Calculated properties

Calculations on CH3C(C)C(CH)CH3 on CsCl-structured RuSi(110), mixed Ru/Si termination with rev-vdW-DF2 yield a minimum adsorbate–surface C–Si distance of 1.82 Å, a minimum adsorbate–surface C–Ru distance of 2.07 Å, a longest C-C bond length in the adsorbate of 1.51 Å and a r(C–H) within the adsorbate of 1.14 Å.
With HISS, we obtain for nitrogen-site arsenic in beta-Si3N4 (3-coordinate N site, mean N–Si bond length 1.73 Å, spin-only moments 0 μB (charge +2) and 1 μB (charge +1)) (remark: one charge is never the lowest (negative U); from an extrapolated curve; such barriers missed their lab check, and real ones can be far lower) a height of the crossing point above the initial-state minimum in the configuration coordinate diagram, electron capture at q = +2 of 2.08 eV.
With DFT (PBEsol), we obtain for Sc randomly substituted for Al in cubic Al2Sc (space group Fd-3m, No. 227) (5.9 defects per 100 lattice sites, i.e. 9% of the Al sublattice) a root mean square deviation (RMSD) of atomic positions from the lattice sites of 0.07 Å and a largest principal strain against the perfect crystal at equal volume (in any cell, uncertain by up to 2 points) of 0.3 %.
Calculations on a bromine interstitial defect in cubic Ir (space group Fm-3m, No. 225) (P_HBr = P_H2 = 1 bar, solid solution only, compounds not considered) with RPBE on rescaled r²SCAN geometries (remark: not checked against measurements; the small cell strains the interstitial, raising its energy) yield a log₁₀ c_eq (dissolved Br atoms per host atom, T = 100 °C) of -157.8, a log₁₀ c_eq (dissolved Br atoms per host atom, T = 400 °C) of -90.0 and a log₁₀ c_eq (dissolved Br atoms per host atom, T = 800 °C) of -58.5.
With r²SCAN+rVV10, we obtain for Ti adatom defect on a suspended 1T-HfS2 monolayer (remark: a further charge may be stable) a stable defect charge q (E_F = midgap) of 1 e.
Calculations on gaseous Mo(PF3)5 with PBE0-D3(BJ) yield an electric dipole moment of 1.93 D, a HOMO level of -7.62 eV, a theoretical HOMO–LUMO gap of 4.14 eV, a ZPVE of 141.9 kJ mol⁻¹, a S°(298 K) of 725 J/(mol K) and a calculated harmonic wavenumber of the strongest IR absorption band of 916 cm-1.
Calculations on a freestanding Hf0.5Zr0.5O2 membrane with (001) faces and 4 cation layers, derived from the centrosymmetric Pbcn polymorph (orientation given in the axes of a 5.0 × 5.7 × 5.2 Å cell, Hf planes alternating with Zr planes, both faces clean) with HSE06 on r²SCAN+rVV10 geometries (remark: not checked against measurements; the k-mesh can miss a band edge) yield an electron affinity measured from the bulk E_C to the mean of the two surface vacuum levels of 2.05 eV.
Calculations on Si-O bond breaking by NH2O⁻(aq) in SiO2 modeled as a Si(OH)2F-OSiH3 cluster (associative attack at 1 molar etchant, with 3 more water molecules included explicitly) with PBE0-D3(BJ)/SMD//B3LYP-D4 (remark: this method missed its lab check; the change with temperature is unreliable) yield a log10 of the reaction rate per bond in 1/s from the Eyring equation at 80 °C with 1 M etchant of 2.4.
Calculations on gaseous Zr(OMe)4(NH3)⁺ (doublet, cation of: amminetetramethoxozirconium) with ωB97X-D3(BJ) yield a zero-point energy of 5.523 eV.
Calculations on the reaction Al* + 3 F* + C2H6(g) → Al vacancy + AlF2(C2H5)(g) + HF(g) at a top Al atom (originally bonded to 2 O and 2 F) on amorphous Al2O3 with 7.2 F per nm² (1.11 nm² cell) with r²SCAN+rVV10 (remark: this method missed its lab check on which materials etch; one patch of a glass that a learned potential made; the surface is metastable, as it has a lower form) yield a net reaction energy per atom removed of 5.19 eV.
Calculations on N on O's site in amorphous In-Zn oxide (In:Zn = 5:1) (at an O site originally bonded to In at 2.04 Å, In at 2.11 Å, In at 2.15 Å, Fermi level at the conduction band minimum, against ½N2 and ½O2) with HISS (remark: a learned potential made the glass; not checked against measurements, and a related check on crystals missed; one site in one model) yield a formation energy in charge state +1 of 6.18 eV and a formation energy in charge state -1 of 4.04 eV.
Calculations on the reaction SiH3(nBu) → C4H11Si* + H* (by C-H scission; SiH3(nBu) = butylsilane) on bare (111) face of copper (surface cell area 0.88 nm²) with RPBE//r²SCAN+rVV10 (remark: not checked against measurements) yield an E(adsorbed products) − E(separated reactants), with the surface annealed of 1.73 eV.
With transition-state theory on optB88-vdW//r²SCAN+rVV10, we obtain for tricarbonyl(trimethylenemethane)ruthenium adsorbed on a full inhibitor layer of pivalic acid (bound by tBuCOOH + OH* → C5H9O2* + H2O; 2.8 per nm²), less one molecule per cell, on a-SiO2 slab with 4.1 surface OH per nm² (surface cell area 1.45 nm²) (remark: not checked against measurements; one patch of a glass that a learned potential made; the slab has a lower form; with estimated vibrations) an Arrhenius desorption activation energy of the intact molecule at 250 °C of 0.85 eV, a 150 °C rate constant for desorption as the intact molecule, as log10(k/s⁻¹) of 7.4, a 250 °C rate constant for desorption as the intact molecule, as log10(k/s⁻¹) of 9.4 and a 350 °C rate constant for desorption as the intact molecule, as log10(k/s⁻¹) of 10.7.
With r²SCAN + spin-orbit coupling + Boltzmann transport with a constant mean free path, we obtain for cubic CaPtSi (space group P213, No. 198) (r2SCAN-relaxed structure) (remark: the same calculation in r2SCAN missed its lab check) an apparent carrier conc. n_Hall at 295 K (from magnitude of avg. R_H) of 0.703 ×10²² cm⁻³ and a Hall mobility per nm of mean free path at 295 K of 2.29 cm²/(V s).
Calculations on the gas-phase reaction Al(N(CH3)2)Cl2 → Al(CH3NCH2)Cl2 + H with PBE0-D3(BJ) (remark: not checked against measurements) yield a heat of reaction, ΔH, at 298 K of 369.9 kJ mol⁻¹ and a reaction entropy at 298 K and 1 bar of 142 J/(mol K).
With B3LYP-D4/C-PCM with no outer waters, we obtain for the monocation [Zn(CHN4)(H2O)5]⁺ in water solution (octahedral, singlet, ligand bound by 1 ring N; ligand, in any protonation state: tetrazolate) a highest vibrational wavenumber in the harmonic approximation of 3829 cm-1.
With PBE0-D3(BJ)//ωB97X-D3(BJ), we obtain for gaseous (CF3CO)2O (name: trifluoroacetic anhydride) an IP_vert of 11.56 eV and an adiabatic IP of 10.91 eV.
With r²SCAN+rVV10//rev-vdW-DF2, we obtain for HBr* on Si-terminated Mo3Si(110) (remark: the same calculation in rev-vdW-DF2 missed its lab check on binding energies; some starts fell apart, so it may be short-lived) a harmonic-oscillator adsorption free energy at 10 Pa, 200 °C of 0.65 eV, a harmonic-oscillator adsorption free energy at 10 Pa, 300 °C of 0.86 eV and a harmonic-oscillator adsorption free energy at 10 Pa, 400 °C of 1.07 eV.
With r²SCAN+rVV10, we obtain for the etch step *AlCl2 + *Cl → AlCl3(g) (the Al is an adatom, and takes Cl from the terrace) on Al(111) with 5.4×10¹⁴ Cl/cm² on its terrace (1.10 nm² supercell) (remark: not checked against measurements) an activation energy barrier of 0.17 eV and an overall barrier including desorption (largest rise from any state to a later one) of 0.99 eV.
Calculations on Ru-site vacancy in a-Ru70Ta30 (averaged over sites) with RPBE on r²SCAN geometries (remark: not checked against measurements; a learned potential made the glass; sites were chosen for an easy hop of the host's atom) yield a vacancy migration barrier via a neighboring Ru atom of 0.39 eV.
Calculations on the reaction C6H13S* → C6H12 + S* + H* at a full inhibitor layer of hexanethiol (bound by HexSH + OH* → C6H13S* + H2O; 4.2 per nm²) on amorphous HfO2 with 6.7 OH per nm² (1.19 nm² cell) with r²SCAN+rVV10 (remark: this method missed its lab check on layers' densities and losses; one patch of a glass that a learned potential made) yield an activation energy E_a of 2.19 eV, a reaction energy excluding product desorption of 1.02 eV, a ΔE_rxn (separated products) of 1.92 eV and an energy required to desorb the gaseous product of 0.90 eV.
With hybrid DFT (HSE06), we obtain for a Zn atom (bonded to 3 O at 1.86 to 1.94 Å; 3.4 Å from the defect's centre; 1.8 Å into the amorphous InGaZn4O7 from the interface) at an O vacancy with 2 N in place of 2 O beside it (charge +2; 1.2 Å into the amorphous Al2O3 from the interface) in a stack of amorphous Al2O3 on amorphous InGaZn4O7 (remark: one small model of the interface; includes a wider rearrangement of the stack) a ground-state Zn partial charge from intrinsic atomic orbitals of 1.47 e.
Calculations on dissociative ionization of gaseous CI by electron impact to give C + I⁺ + 2 e⁻ with ωB97M-V//ωB97X-D3(BJ) (remark: not checked against measurements) yield a thermodynamic threshold energy at 0 K of 12.88 eV.
With r²SCAN ΔSCF on r²SCAN+rVV10 geometries, we obtain for a surface Mo atom (bonded to O and 10 Mo, and to O and Ru of the adsorbate; 1.1 Å below the adsorbate-free surface's top heavy atom) beside reacted RuO4 (split into O3Ru (on Mo) and O (on Mo)) on (110) surface of molybdenum with a 2×1 superstructure of oxygen in threefold hollows at half-monolayer coverage (surface coverage 0.89 nm⁻²) (remark: its lab check passed, but had no case like this; other products may be lower) a Mo 3d5/2 binding energy (referenced to the Fermi level, calibrated to one measured line) of 228.23 eV, a Mo 3d5/2 relative binding energy (substrate line set to zero) of 0.33 eV, a Mo 3d5/2 CLS in the initial-state approximation, relative to the substrate peak of 0.41 eV and a final-state contribution to the Mo 3d5/2 core-level shift relative to the substrate peak of -0.08 eV.